Computed values

| Crystal | Symmetry | Functional | Remark | Energy of formation [eV/atom] |
|---|---|---|---|---|
| Sb4SnGe7 | P2 | PBEsol | - | 0.2 |
| ordered Cd0.25Mg0.5Zn0.25Se | P-42m, #111 | PBEsol+D3(BJ) | doubtful: it includes the strain energy of another functional's geometry | -0.8 |
| LaGe2TaO8 | I-4m2, #119 | PBE | - | -2.3 |
| ordered In0.375Ga0.375Al0.25As | Pm, #6 | PET-OMat-S (machine-learned potential) | - | -0.3 |